DFT results

Compound; Space group; Case; Functional; Remark; Result
gas-phase reaction SiMe3(NMe2) → SiMe2(NMe2) + Me; -; -; a collision-limit estimate on ωB97M(2)//PBE0-D3(BJ); not checked against measurements; "log10 of an upper bound on the high-pressure rate constant in s⁻¹ (200 °C) -23.8; log10 of an upper bound on the high-pressure rate constant in s⁻¹ (300 °C) -16.5; log10 of an upper bound on the high-pressure rate constant in s⁻¹ (400 °C) -11.3"
gaseous CoCl2(NHMe2); -; -; PBE0-D3(BJ); -; "shortest Co-Cl distance (centre to ligand) 2.146 Å; longest Co-Cl distance (centre to ligand) 2.156 Å; Co-N distance (centre to ligand) 2.064 Å; intrinsic atomic orbital charge on the central Co 1.17 e; Bader charge on the central Co 1.16 e"
ZrO2(-111) (monoclinic, hydroxylated, bridging OH at 4.5 nm⁻²); -; "C atom (in C9H24HfN3; bonded to 2 H, N and C; one of 3 alike) of the adsorbed product of the step O-H* + Hf(NEtMe)4 → O-Hf(NEtMe)3* + HNEtMe, coverage 0.75 × 10¹⁴ cm⁻²"; r2SCAN ΔSCF on r2SCAN+rVV10 geometries; "not checked against measurements; the product may have lower forms"; "core-level C 1s binding-energy shift (relative to C bonded to 2 H, N and C in gaseous Hf(NEtMe)4) -0.68 eV; initial-state part of the C 1s shift (relative to C bonded to 2 H, N and C in gaseous Hf(NEtMe)4) 0.43 eV; final-state (screening) part of the C 1s shift (relative to C bonded to 2 H, N and C in gaseous Hf(NEtMe)4) -1.11 eV"
P21/c monoclinic phase of Hf0.5Zr0.5O2 with Ca dopants at 6.25% of cation sites and charge-neutralizing O vacancies at 3.12% of sites; -; polar-phase (001) in-plane lattice, ε∥ = -2%, this phase in its lowest-energy epitaxial orientation, single quasirandom Hf15Zr15Ca2O62 supercell; r2SCAN+rVV10; -; "monoclinic angle 97.8 degrees; volume per cation site 33.87 Å³; mean in-plane stress (positive if tensile) -9.5 GPa"
α-quartz GeO2; P3_121, No. 152; N replacing O, charge +1, spin 1, about C1 symmetry, nucleus: O with 2 Ge at 1.72 to 1.76 Å, 2.85 Å from the atom with the most spin; HSE; a lower, rearranged state exists; "principal ¹⁷O hyperfine value (smallest in size) 0.14 MHz; principal ¹⁷O hyperfine value (middle in size) -0.18 MHz; principal ¹⁷O hyperfine value (largest in size) -5.50 MHz; core-polarization part of the isotropic ¹⁷O hyperfine coupling 1.23 MHz"
LiF(100); -; reaction Li* + F* + HCl(g) → LiCl* + HF(g) at a top Li atom (originally bonded to 5 F), cell area 1.18 nm²; RPBE//r2SCAN+rVV10; not checked against measurements; reaction energy of the ligand's uptake 0.45 eV
a-InGaZnO (In:Ga:Zn = 2:1:2); -; "H atom (of a hydroxyl; nearest O at 1.017 and 1.59 Å; its O has Zn at 1.91 Å (which has 4 O), Zn at 2.03 Å (4 O), In at 2.28 Å (6 O)) at interstitial H (charge -1; as a hydroxyl; nearest metals Zn at 2.4 Å, In at 2.5 Å, Zn at 2.7 Å, Zn at 2.7 Å and In at 2.9 Å)"; HSE06 on r2SCAN geometries; "such values missed their lab check, which had only other elements; a learned potential made the glass; metals trap two of the electrons, and in HSE06 such forms are almost never as stable as charge +1; includes a lasting rearrangement of the glass"; "quadrupole coupling C_Q of ²H 0.160 MHz; field-gradient asymmetry η 0.12"
Ni(cyclo[CCHCHCHCH])(CH2CHCH2) adsorbed on Al/Ni-terminated NiAl(110) precovered with 0.6 Ni(Cp) per nm²; -; 1.64 nm² cell; rev-vdW-DF2; "this method missed its lab check on clean surfaces; the clean surface's cell may differ in width"; change in adsorption energy from the clean surface (positive if weaker) -0.02 eV
the gas-phase dissociative electron attachment e⁻ + Hmmp → CH3OCH2C(CH3)OH⁻ + CH3; -; parent molecule: 1-methoxy-2-methyl-2-propanol; ωB97M-V//ωB97X-D3(BJ); not checked against measurements; thermochemical threshold energy at 0 K 3.54 eV
Ni2Al3; P-3m1; -; r2SCAN + defect scattering theory; not checked against measurements; "residual resistivity per at.% of excess Ni (dilute limit, with interstitial Ni as the compensating defect) 15.4 μΩ cm; residual resistivity per at.% of excess Al (dilute limit, with Al on Ni's site as the compensating defect) 7.17 μΩ cm"
β-Ga2O3(010) slab with a fluorinated surface holding 11.6 F per nm²; -; reaction Ga* + F* + HBr(g) → GaBr* + HF(g) at a top Ga atom (originally bonded to 3 F and 2 O), cell area 1.37 nm²; rev-vdW-DF2//r2SCAN+rVV10; "not checked against measurements; the surface is metastable, as it has a lower form"; reaction energy of the ligand's uptake -0.59 eV
aqueous [WO2(C2O4)(OH)2]²⁻; -; "octahedral, singlet, ligand bound by 2 carboxyl O; ligand, in any protonation state: oxalate"; ωB97M-V/SMD//B3LYP-D4 with 12 explicit outer waters; -; total intrinsic atomic orbital charge on the outer waters -0.35 e
bilayer of a-HfO2 on top of a-In3GaZn2O8; -; "O atom (bonded to 1 Ga at 1.90 Å, 1 In at 2.13 Å and 1 Hf at 2.17 Å; 3.6 Å from the defect's centre; 1.9 Å into the amorphous In3GaZn2O8 from the interface) at N on O's site with added H (charge +2; 1.6 Å into the amorphous In3GaZn2O8 from the interface) in a stack"; r2SCAN ΔSCF on HSE06 geometries; "atoms' shifts narrowly missed their lab check; one small model of the interface; includes a wider rearrangement of the stack; a lower structure may be missing"; core-level O 1s binding-energy shift (relative to the same atom without the defect) 0.03 eV
aqueous [RuF4(OH)(H2O)]⁻; -; octahedral, triplet; ωB97M-V/SMD//B3LYP-D4 with 12 explicit outer waters; -; total intrinsic atomic orbital charge on the outer waters -0.09 e
elementary step NHNH* + * → NHN* + H* on Ru(10-15); -; -; rev-vdW-DF2; -; "N-H distance in the transition state (breaking bond) 1.45 Å; magnitude of the transition state's imaginary frequency (rigid slab) 1240 cm-1; net Bader charge on the adsorbate in the transition state -0.78 e; zero-point correction to the forward barrier -0.22 eV"
normal spinel Al2MgO4; -; Ge replacing Al; r2SCAN with HSE06 band edges; "such peaks were too low in GaN; this method missed its lab check on levels"; emission peak if radiative (hole capture at charge -1) 3.56 eV